When the C_O–N_O center in hafnium dioxide (Pca21) (charge 0, spin 1/2, on the O site with 4 Hf at a mean 2.18 Å and the O site with 4 Hf at a mean 2.18 Å, about C1 symmetry, nucleus: Hf with 6 O at 2.07 to 2.22 Å and 1 C at 2.37 Å, 2.37 Å from the atom with the most spin) is calculated with r2SCAN on HSE06 geometries (remark: the electron may be partly the host's own; the isotropic part lacks core polarization), the Hf-177 isotropic HFCC is 64.6 MHz and the dipolar ¹⁷⁷Hf hyperfine coupling constant T (A∥ = a_iso + 2T) is 5.36 MHz.